Calculated properties

single C atom inserted into amorphous Ru37Ta37N26, in one cell, at the highest saddle of the easiest endless path, with nearby atoms Ru 1.83, Ru 1.88, Ru 2.02, Ru 2.11 Å away; r²SCAN (remark: a learned potential made the glass; no mode is imaginary here, as the unstable one also moves the host); carbon vibrational wavenumber in the fixed host (lowest of three modes): 241 1/cm; frequency of the second-lowest of the three carbon vibrational modes with the host held fixed: 426 1/cm; ν_max of the three C modes (host fixed): 948 1/cm
single C atom inserted into amorphous W36Si14N50, in one cell, at the most stable site, with nearby atoms Si 1.82, W 2.19, W 2.20, W 2.31, W 2.45, W 2.71 Å away; r²SCAN (remark: a learned potential made the glass); carbon vibrational wavenumber in the fixed host (lowest of three modes): 398 1/cm; frequency of the second-lowest of the three carbon vibrational modes with the host held fixed: 495 1/cm; ν_max of the three C modes (host fixed): 783 1/cm